DFT results

crystal	symmetry	method	remark	result
Mn6Ga5Al	Cmmm	DFT-r2SCAN	-	V_zz at the Al nucleus -1.37 ×10²¹ V/m²; EFG asymmetry parameter η at the Al site 0.13; abs(C_Q) for Al 4.85 MHz; highest zero-field quadrupole resonance frequency of the Al nuclei 1.45 MHz
LaSn	Cmmm	DFT-r2SCAN	-	width of the hyperbolic frequency range 0.00 eV; mean imaginary part of the interband dielectric function from 800 to 2500 nm 32
Cu4PtO5	P2/m	DFT-r2SCAN	-	cohesive energy per atom with spin-orbit coupling (SOC) 4.21 eV atom⁻¹
AgCuCl6	P-1	r2SCAN+rVV10	-	formation energy per atom -0.51 eV atom⁻¹
BaCuAsS3	Pbam	DFT-r2SCAN	-	energy above the hull (EAH) 0.0 meV per atom; atomization energy per atom 3.98 eV atom⁻¹; crystal density 4.15 g/cm³
Sc3Ni7B2	P63/mmc	DFT-r2SCAN	-	reflectance (λ = 450 nm) 52 %; reflectance (λ = 550 nm) 58 %; reflectance (λ = 633 nm) 61 %; reflectance (λ = 650 nm) 62 %
BaAg4In4	P42/nmc	DFT-r2SCAN	-	imaginary dielectric function ε_2 (interband only) at 3 eV 8.5; imaginary dielectric function ε_2 (interband only) at 5 eV 3.2
Li2MnSiS4	Pna2_1	DFT-r2SCAN	-	Mn 3d orbital occupancy per atom 5.3; DOS-weighted average of E − E_VBM over occupied Mn 3d states -2.18 eV; Si 3p orbital occupancy per atom 2.2; S 3p orbital occupancy per atom 5.0; DOS-weighted average of E − E_VBM over occupied S 3p states -2.39 eV
LaHgGe	C2/m	DFT-r2SCAN	-	imaginary dielectric function ε_2 (interband only) at 0.5 eV 42; imaginary dielectric function ε_2 (interband only) at 0.75 eV 32; imaginary dielectric function ε_2 (interband only) at 1 eV 34; imaginary dielectric function ε_2 (interband only) at 1.25 eV 27; imaginary dielectric function ε_2 (interband only) at 1.5 eV 23; imaginary dielectric function ε_2 (interband only) at 2 eV 13
Sr2MgAg	Amm2	DFT-r2SCAN	-	stiffness coefficient c44 12.2 GPa; stiffness coefficient c55 11.4 GPa; stiffness coefficient c66 14.3 GPa
Pd2AgB	R3m	DFT-r2SCAN	-	optical dielectric constant (real part, 633 nm) -1.4; imaginary permittivity ε″ at 633 nm 21
Rb2HgPaCl6	R3	r2SCAN+rVV10	-	abs(m_spin) on Pa (SOC) 0.86 μB; net spin magnetic moment including spin–orbit interaction 0.93 μB per formula unit
CaPdZn	Pnma	DFT-r2SCAN	-	Ca 3d partial density of states at the Fermi level per eV per Ca atom 0.31; Pd 4d partial density of states at the Fermi level per eV per Pd atom 0.11; Zn 3d partial density of states at the Fermi level per eV per Zn atom 0.005
C16H16Cl2N4O6	P-1	r2SCAN+rVV10	-	valence-band hole effective mass at an angle of 5° to the reciprocal axis a* 1.9 mₑ; hole eff. mass (10° from ab-plane normal) 8.7 mₑ; effective mass of holes at 5° to the b-axis 39 mₑ
MnScF5	C2/c	r2SCAN+U	elastically unstable	stiffness coefficient c44 0.0 GPa; stiffness coefficient c55 53.7 GPa; stiffness coefficient c66 9.5 GPa; stiffness coefficient c15 49.7 GPa; stiffness coefficient c25 -17.1 GPa; stiffness coefficient c35 -14.3 GPa
Sc7CBr12	R3	r2SCAN+rVV10	-	stiffness coefficient c15 -0.1 GPa